TiCo2Al [P4/mmm] by r2SCAN (remark: doubtful) → ρ_calc 6.507 g/cc, average nearest-neighbor distance 2.511 angstrom, unit cell dimension a 5.832 angstrom, cell length c 5.783 angstrom, average distance from the Ti site to its 8 nearest neighbors 2.517 angstrom
SrGaP2O8 [C2/m] by PBEsol → mean atomic volume 12.7 Å3/atom
GaB3N4 [Imm2, no. 44], at 2 gigapascals by r2SCAN+D4 → mean atomic volume 9.9 Å3/atom
Sr6Ca6SnSi5 [P-6], +0.75% biaxial strain in the (0001) plane by PBEsol → mean atomic volume 30.4 Å3/atom